DFT-PBEsol run on TiPt5 intermetallic (space group Cmmm, No. 65) finished: elastic Debye temperature = 318.4 K
PET-OMAD-S (machine-learned potential) run on lanthanum vanadium oxide (LaVO4) (space group I41/a, No. 88), initial symmetry I41/a finished: elastic Debye temperature = 263.0 K
DFT-PBEsol run on MoNiCu2 intermetallic (space group P4mm, No. 99) finished: elastic Debye temperature = 434.9 K
DFT-PBEsol run on Br2Cl4CsHfRb (space group I-4m2, No. 119) finished: elastic Debye temperature = 129.8 K